Computed values

Calculations on monoclinic Br6 Co7 O12 Te4 (C2/c) with r2SCAN+U yield a hole mass (along b) of 3.0 m_e, a hole mass (at 2° from c) of 8.5 m_e and a hole mass (at 2° from the normal to the bc plane) of 20 m_e. With r2SCAN meta-GGA, we obtain for hexagonal Al12 Pt7 Sc2 (P-6) a reflectance (450 nm) of 54 %, a reflectance (550 nm) of 58 %, a reflectance (633 nm) of 60 % and a reflectance (650 nm) of 61 %.